Simulation summary

compound	symmetry	case	functional	remark	result
wurtzite zinc oxide	P6$_{3}$mc	Se$_{O}$, neutral defects at 1e20 cm⁻³	r²SCAN + T-matrix and Boltzmann transport	this method missed its lab check; the longest shear waves are probably too slow	mean phonon-defect scattering rate (0.5 THz) 0.031 ns⁻¹; mean phonon-defect scattering rate (1 THz) 0.71 ns⁻¹
wurtzite aluminum nitride	-	Al$_{i}$, charge +2, spin 1/2, about C3v symmetry, nucleus: Al with 4 N at 1.83 to 2.21 Å and 1 Al at 2.41 Å, 2.41 Å from the atom with the most spin, mean of 3 alike	PBEsol on HSE06 geometries	this charge is never the stable one; the isotropic part lacks core polarization	isotropic ²⁷Al hyperfine coupling a -7.35 MHz; axial ²⁷Al hyperfine coupling b (A∥ = a + 2b) 4.44 MHz
slab model of the orthorhombic Pca21 ZrO$_{2}$ (001) surface (free-standing, 6 cation layers)	-	polar axis c, with 2 × (O added as a peroxide) on each face per 27 Å² cell, faces named by its polarization as cut	PBEsol on r²SCAN+rVV10 geometries	not checked against measurements; the film left that phase as it relaxed, and what it became depends on the search; rough, as the bare film leaves this phase	energy change from the bare film (per O added as a peroxide, taking up O2, negative if favorable) -0.006 eV
H2O adsorbed on bare Ir(111)	-	coverage 0.98 per nm², intact	r²SCAN+rVV10	-	deformation energy of the surface 0.03 eV; deformation energy of the adsorbate 0.01 eV; interaction energy of the deformed adsorbate and surface -0.69 eV; nonlocal dispersion term of the adsorption energy -0.17 eV; zero-point energy change on adsorption 0.08 eV; highest harmonic wavenumber of the adsorbate 3745 cm-1
AlN (wurtzite), Mg content 8.33% and Si content 8.33% of cation sites	-	single-domain (0001) epitaxial film, +2% biaxial strain, alloy modeled by one Al$_{40}$Mg$_{4}$Si$_{4}$N$_{48}$ SQS	DFT-r2SCAN	not checked against measurements	piezoelectric constant e33 1.84 C/m²; piezoelectric constant e31 -0.45 C/m²; piezoelectric constant e15 -0.16 C/m²; piezoelectric constant e31,f of a clamped film -1.06 C/m²
bare Cu(111) surface	-	reaction Ru(EtCp)2 → C14H17Ru* + H* (by C-H scission; Ru(EtCp)2 = bis(ethylcyclopentadienyl)ruthenium) at a full inhibitor layer of 3-hexyne (bound by hexyne → C6H9* + ½ H2; 2.7 per nm²), in-plane cell area 1.48 nm², pressure of the gas 10 Pa	transition-state theory on r²SCAN+rVV10	not checked against measurements; an unconfirmed saddle; the inhibitors move aside, over an unknown barrier; with estimated vibrations	Arrhenius activation energy of the reaction from the adsorbed state (250 °C) 1.59 eV; log10 of the prefactor of the reaction from the adsorbed state in s⁻¹ (250 °C) 13.9; log10 of the rate constant of the reaction from the adsorbed state in s⁻¹ (250 °C) -1.4; log10 of the reverse rate constant in s⁻¹ (250 °C) 5.9; log10 of the reaction probability per collision (250 °C) -14.3
amorphous HfO2 with 6.7 OH per nm²	-	S atom (bonded to H and C, and to Hf of the surface) of intact adsorbed EtSH, coverage 0.84 per nm²	r²SCAN+rVV10	one small patch, and a learned potential made the glass	bond length S-H 1.35 Å; bond length S-C 1.83 Å; bond length S-Hf (to the surface) 2.97 Å; height above the adsorbate-free surface's top heavy atom -0.9 Å
amorphous InGaZnO$_{4}$	-	Zn atom (with a share of the trapped electrons; neighbours O at 2.10, 2.12, 2.15 and 2.20 Å; nearest metal In at 2.86 Å; 2.15 Å from the defect) at an O vacancy holding one H (charge -1; as H on metal; the missing O was bonded to 1 In, 1 Ga and 1 Zn; nearest metals In at 1.9 Å, Ga at 2.1 Å, Zn at 2.1 Å, Ga at 2.8 Å and Ga at 3.2 Å)	DFT-r2SCAN	not checked against measurements; a learned potential made the glass; it may ionize in a larger cell; metals trap two of the electrons, and in HSE06 such forms are almost never as stable as charge +1; without the cell's charged background, about 0.2 eV higher per unit of positive charge; with the core hole its sign may differ	initial-state Zn 1s binding-energy shift (relative to its element's mean in the defect-free film) 0.53 eV; initial-state Zn 1s binding-energy shift (relative to the same atom without the defect) 0.50 eV
zinc-blende indium phosphide	F$\bar{4}$3m	V$_{P}$, N↑ − N↓ equivalent to 1 μB at q = +2 and 0 μB at q = +1	DFT-r2SCAN	one charge is never the lowest (negative U); one vibration describes it poorly; one charge would lose its carrier to a band; from an extrapolated curve; such barriers missed their lab check, and real ones can be far lower	Marcus capture barrier (electron capture at charge +2) 0.20 eV; Marcus capture barrier (hole capture at charge +1) 0.26 eV
Ru(PF$_{2}$)$_{2}$(PF$_{3}$)$_{2}$(ads) → Ru(PF$_{2}$)$_{2}$(PF$_{3}$)(ads) + PF$_{3}$(ads) on Ru(0001)	-	-	r²SCAN+rVV10//rev-vdW-DF2	the same calculation in rev-vdW-DF2 missed its lab check	activation barrier from the adsorbed reactant 0.57 eV
α-cristobalite SiO2(101) with 4.9 OCH3 per nm²	-	recoil ejection of O(CH3) from the surface, whole O(CH$_{3}$) group kicked along the outward surface normal, 1 O–Si bond to the surface, group's O atom 1.83 Å below the topmost atom, 1.63 nm² cell, 0 K	RPBE on r²SCAN geometries	not checked against measurements	frozen-atom removal energy (to take neutral O(CH3) far away with every atom frozen) 4.85 eV
diamond cubic Si	Fd-3m	S on Si's site next to interstitial O, charge 0, atom: O with 2 Si at 1.65 to 1.70 Å, part of the defect	PBEsol ΔSCF on r²SCAN geometries	such values missed their lab check; one k-point can split like atoms by about 0.3 eV	core-level O 1s binding-energy shift (relative to interstitial O at charge 0) -0.17 eV